crystal  symmetry  system  functional  remark  highest spin magnetic moment among all atomic sites [μ_B]
zinc molybdenum oxide (Zn₃Mo₂O₉)  P2₁/m  substitutional rhenium on the zinc site (Re_Zn) (site 3 of 3), substituted fraction x = 1/6  DFT (r2SCAN)  doubtful: two programs disagree under PBEsol  0.622
DyNbO4  C2/c  -  hybrid DFT (HSE06)  -  4.914
NaBaHfNbO₆  F4̄3m  substitutional tungsten on the niobium site (W_Nb), substituted fraction x = 1/4  DFT (r2SCAN)  doubtful  0.075
wolframite-type FeMoO4  P2/c  (001) surface, 4.9 Å film  DFT (r2SCAN)  -  3.352
magnesium nickel fluoride (MgNi₃F₈)  R3̄m  two-dimensional (2D) nanosheet, number of layers: 1  hybrid DFT (HSE06)  -  1.725
nickel platinum oxide (NiPtO₃)  R3̄  (112̄0) facet, t_film = 7.7 Å  HISS  not the ground state  1.707
DyVO4  I41/amd  (110) surface, 7.6 Å film  DFT (PBEsol)  -  4.909
Na₅MoNO₄  Cmcm  substitutional sulfur on the nitrogen site (S_N), substituted fraction x = 1/4  RS-DDH  doubtful: differences from other cells or methods may come from unequal k-meshes, smearings or other settings  0.531
Sc2CrF8  C2/m  (110) surface, 5.1 Å film  DFT (PBEsol)  -  3.177
tialite (aluminum titanate)  -  substitutional tungsten on the titanium site (W_Ti), substituted fraction x = 1/6  hybrid DFT (HSE06)  doubtful: differences from other cells or methods may come from unequal k-meshes, smearings or other settings  0.989
iron bismuth hafnium oxide (FeBi₂HfO₆)  P2₁/c  (010) facet, t_film = 9.0 Å  hybrid DFT (HSE06)  -  3.573
gadolinium vanadate  -  film, in (100) orientation,, roughly 7 Å in thickness, outermost O sites occupied by Se  EV93  -  6.751